Calculated properties

monoclinic Fe8P2Sb5As (Cm, no. 8); HSE06; calculated band gap 0.00 eV
triclinic C20H19NO4 (P-1, no. 2), -1.2% biaxial strain in the (010) plane; RS-DDH; calculated band gap 3.85 eV
NdOI (P4/nmm); r2SCAN+D3(BJ) (remark: doubtful: the cell isn't fully relaxed); magnetic moment 1.00 μB per atom
trigonal BTe (P-3m1, no. 164), on the lattice of BSe; revM11 (remark: doubtful: the step to a band edge, which was taken from another method's bands, may not hold here); calculated smallest direct gap 7.674 eV
triclinic C4H12F4O2Se2Sn2 (P-1, no. 2), +2.4% uniaxial strain along [100]; r2SCAN+D3(BJ); hole mass (harmonic mean over directions) 2.227 m_e
cubic PdCl2 (Pa-3, no. 205); PBEsol; density of states within about 0.4 eV of the Fermi level 0.621 states/eV per atom
trigonal SrSiNbVO8 (P3, no. 143); LC-ωPBE; calculated smallest direct gap 10.18 eV
BaAg2GeSSe3 (Cm), -2.25% uniaxial strain along [100]; SevenNet-0 (machine-learned potential); volume 26.9 Å³ per atom